DFT results

OH/H-terminated Ge(100)-(2×1) (one of each per dimer, all OH on the same side of the dimer row), band of the O-H stretch of OH bonded to Ge (the lower in wavenumber of 2 such; one mode per cell) at the reacting site after the step O-H* + HfCl4 → O-HfCl3* + HCl, cell covering 1.3 square nanometres
functional: GGA-PBEsol
remark: the product may have lower forms
wave number (harmonic): 3445 1/cm

aqueous-phase Si–H scission of SiHF2-H by the OH⁻ ion, 3 additional explicit H₂O, etchant at 1 mol L⁻¹, associative reaction path
functional: LC-ωPBE-D3(BJ)/SMD//B3LYP-D4
remark: this method missed its lab check; another path, with a much lower barrier, may be taken instead
Δ‡G at 25 °C (greatest increase from the reactants or any preceding local minimum): 84.5 kJ/mol
log₁₀(k_TST/s⁻¹) per bond (25 °C, [etchant] = 1 M): -2.0

CH3CCH adsorbate on Mo(321)
functional: RPBE//rev-vdW-DF2
remark: the same calculation in rev-vdW-DF2 missed its lab check
adsorption energy (negative values indicate binding): -2.83 eV
E_f (vs. CH4(g), H2(g)): 2.14 eV

unsupported (100) nanosheet comprising 6 cationic layers of c-ZrO2 (Fm-3m), clean surface, symmetry-constrained
functional: HSE06 on r2SCAN+rVV10 geometries
remark: not checked against measurements; keeps its phase only while its symmetry is held; the k-mesh can miss a band edge
electron affinity from the bulk CBM, averaged over both surfaces: 3.67 eV

self-supporting (100)-cut sheet of orthorhombic HfO2 (polar space group Pmn2_1, No. 31) made up of 5 layers of cations, Miller indices referred to a 3.4 × 5.1 × 3.8 Å cell, clean surface
functional: one-shot HSE06 on r2SCAN+rVV10 orbitals and geometries
remark: this method missed its lab check; the k-mesh can miss a band edge
average bulk-referenced IP of the two surfaces: 6.38 eV

gas-phase dissociative ionization e⁻ + Cu(NMe2)2 → Cu(NMe2)⁺ + NMe2 + 2 e⁻
functional: B2GP-PLYP-D3(BJ)//ωB97X-D3(BJ)
remark: not checked against measurements; a structure keeps a stray imaginary mode
thermodynamic threshold (T = 0 K): 8.65 eV

CH3C(CH2)(O)C(CH2)CH2* + O* → CH3C(CH2)(O)C(CH)CH2* + OH* step on the (10-11) surface of Ru
functional: harmonic transition-state theory on r2SCAN+rVV10//rev-vdW-DF2
remark: the same calculation in rev-vdW-DF2 missed its lab check on barriers
log10 of the forward rate constant in site⁻¹ s⁻¹ at 200 °C and unit coverages: -3.1
log10 of the forward rate constant in site⁻¹ s⁻¹ at 300 °C and unit coverages: -0.3
log10 of the forward rate constant in site⁻¹ s⁻¹ at 400 °C and unit coverages: 1.8
log10(k_rev/s⁻¹) at 300 °C, per site at unit coverages: 1.6

clean Cu(111) single-crystal surface, ordered monolayer of the alcohol C8H18O (R-OH → RO* + ½ H2, R = octyl), molecules packed at 4.55 per nm², 1 to a cell
functional: rev-vdW-DF2
remark: this kind of calculation missed its lab check; such changes were mostly too negative
work function change upon coating: -1.64 eV

[Ba(H2O)9]²⁺ + NH3 ⇌ [Ba(NH3)(H2O)8]²⁺ + H2O in water
functional: PBE0-D3(BJ)/SMD//B3LYP-D4 with 12 explicit outer waters
remark: the same calculation in ωB97M-V/SMD missed its lab check; the method's mean absolute error on like measurements is 2.2 log units
log K for binding at 25 °C: -0.4

amorphous InGaZnO4 quenched at 270 K/ps, O atom (bonded to 1 In, 1 Ga and 1 Zn at 1.82 to 2.11 Å), no defects, quench #5
functional: LAK on r2SCAN geometries
remark: such values missed their lab check; a learned potential made the glass
oxygen-17 quadrupolar coupling C_Q: 4.50 MHz

wurtzite GaN, Mn in an interstitial position (Mn_i)
functional: HSE
remark: a lower state may be missing; this method missed its lab check on levels
0–0 transition energy for hole capture starting from charge state +1: 2.61 eV
Franck-Condon shift d_FC for capture of a hole by a center of charge +1: 1.71 eV
average phonon energy for hole capture in charge state +1: 39 meV
HR factor S, lower limit (h⁺ capture, charge state +1): 43.4
classical NMP hole-capture barrier (initial charge state +1): 0.12 eV
PL peak position for radiative hole capture by the +1 charge state: 0.89 eV

a-SiO2 with a surface OH coverage of 4.1 per nm², reaction OH* + pyrrole → NC4H4* + H2O, cell footprint 1.45 nm²
functional: optB88-vdW//r2SCAN+rVV10
remark: r2SCAN+rVV10 missed its lab check on barriers; an approximate top, which may be no true saddle; one patch of a glass that a learned potential made; the adsorbed and transition states count from slightly different forms of the surface; the slab has a lower form
E_TS − E_IS, with the adsorbed state as initial state (IS): 1.73 eV

the reaction CH3CH(CH2)CH3* → CH3C(CH2)CH3* + H* on Al-terminated θ-CuAl2(001)
functional: harmonic transition-state theory on RPBE//rev-vdW-DF2
decadic logarithm of the forward rate coefficient in s⁻¹ at 200 °C: 3.3
decadic logarithm of the forward rate coefficient in s⁻¹ at 300 °C: 5.0
decadic logarithm of the forward rate coefficient in s⁻¹ at 400 °C: 6.2
log10(k_rev/s⁻¹) at 300 °C, per site at unit coverages: 9.0

complex between the products Si(OH)(OSiH3)3 and C6H5NHCH3 of the gas-phase reaction of C6H5NH2 with Si(OCH3)(OSiH3)3, singlet; second reactant: a molecular model of a methoxy group; surface modeled: silica
functional: PW6B95-D3(BJ)//ωB97X-D3(BJ)
remark: not checked against measurements
relative enthalpy at 298 K (vs. separated reactants): -69.3 kJ/mol

splitting of the germanium–oxygen bond in Ge(OH)3-OH by an F⁻ ion in water, 1 M etchant, 3 more waters treated explicitly, associative channel, distinct from the lowest-lying path found
functional: DLPNO-CCSD(T)/CBS//B3LYP-D4 plus ωB97M-V/SMD solvation
remark: this method missed its lab check
Δ‡G at 25 °C (greatest increase from the reactants or any preceding local minimum): 78.5 kJ/mol

gaseous bis(1-dimethylamino-2-methyl-2-propoxo)germanium (Ge(dmamp)2), N atom (bonded to 3 C), isolated-molecule calculation
functional: HSE06 ΔSCF on r2SCAN+rVV10 geometries
vacuum-referenced N 1s core-level binding energy calibrated against one experimental peak: 404.63 eV
N 1s chemical shift referenced to the nitrogen atom bonded to 3 H in the free NH3 molecule: -0.89 eV

N(CH3)3 adsorbate on Ir(111)
functional: optB88-vdW//rev-vdW-DF2
remark: the same calculation in rev-vdW-DF2 missed its lab check on binding energies
harmonic Gibbs free energy of adsorption at 10 Pa and 200 °C: -0.13 eV
harmonic Gibbs free energy of adsorption at 10 Pa and 300 °C: 0.14 eV
harmonic Gibbs free energy of adsorption at 10 Pa and 400 °C: 0.40 eV

the gas-phase ligand exchange WO2Cl2 + Si2H6 → WH(O)2Cl + SiH3SiH2Cl
functional: transition-state theory with Eckart tunneling on CCSD(T)//ωB97X-D3(BJ)
remark: not checked against measurements; its basis overbinds saddles with such heavy atoms, so the barrier is probably too low
log₁₀[k_∞(100 °C)/(cm³ molec⁻¹ s⁻¹)]: -29.0
log₁₀[k_∞(200 °C)/(cm³ molec⁻¹ s⁻¹)]: -26.0
log₁₀[k_∞(300 °C)/(cm³ molec⁻¹ s⁻¹)]: -24.0
log₁₀[k_∞(400 °C)/(cm³ molec⁻¹ s⁻¹)]: -22.5

gaseous SiH2Cl, name: chlorosilyl radical
functional: binary-encounter-Bethe (BEB) theory on Hartree-Fock orbitals with an ωB97M-V threshold
remark: not checked against measurements
ionization rate constant K_iz for Maxwellian electrons at T_e = 2 eV: 2.6e-16 m³/s
ionization rate constant K_iz for Maxwellian electrons at T_e = 3 eV: 1.9e-15 m³/s
ionization rate constant K_iz for Maxwellian electrons at T_e = 5 eV: 1.1e-14 m³/s
ionization rate constant K_iz for Maxwellian electrons at T_e = 10 eV: 5.6e-14 m³/s

gaseous ZrCpH, name: (cyclopentadienyl)hydridozirconium
functional: B2GP-PLYP-D3(BJ)//ωB97X-D3(BJ)
remark: not checked against measurements; a ground state's spin is unsure
EA (adiabatic): 0.47 eV
VDE (anion): 0.47 eV

van der Waals stack of 4 MoSe2 monolayers in AbA/CaC/BcB/CbC registry, sites labeled bottom to top, uppercase for anions and lowercase for cations
functional: HSE06 on r2SCAN+rVV10 geometries
remark: not checked against measurements
contribution of layer 1 from the bottom to the conduction band minimum: 6 %
contribution of layer 2 from the bottom to the conduction band minimum: 24 %
contribution of layer 3 from the bottom to the conduction band minimum: 46 %
contribution of layer 4 from the bottom to the conduction band minimum: 24 %

gas-phase reaction SiF3(NHiPr) → SiF3 + NHiPr
functional: a collision-limit estimate on ωB97M-V//PBE0-D3(BJ)
remark: not checked against measurements
upper bound on log10(k∞/s⁻¹) at 200 °C: -33.4
upper bound on log10(k∞/s⁻¹) at 300 °C: -24.1
upper bound on log10(k∞/s⁻¹) at 400 °C: -17.6

interstitial B at the Σ11 (113)[1-10] symmetric tilt grain boundary in L12 Al3Sc, 0.9 solutes per nm² of boundary
functional: PBEsol + Landauer transport
remark: the same calculation in r2SCAN missed its lab check on pure metals' clean boundaries; may not be converged
solute-induced increase in specific grain boundary resistance: -0.21 fΩ m²
RA: 1.50 fΩ m²
mean reflection coefficient for electrons: 46.4 %
area-normalized Landauer conductance: 0.3085 ×10¹⁵ S/m²

Sb-substituted 3C-SiC (F-43m, 1.56% of the C sublattice, dopant concentration 7.6×10²⁰ cm⁻³), periodically doped with neutral impurities, r2SCAN cell parameters from before doping, excluding SOC
functional: HSE06 on r2SCAN geometries
remark: this method missed its lab check
calculated band gap change of the undoped host at the same electron concentration in a jellium background: -0.034 eV
optical mass m_opt with the donors replaced by host atoms and jellium at the same free-electron count: 0.332 m_0
intraband plasma frequency of the pure host at equal electron doping with a homogeneous neutralizing background: 1.77 eV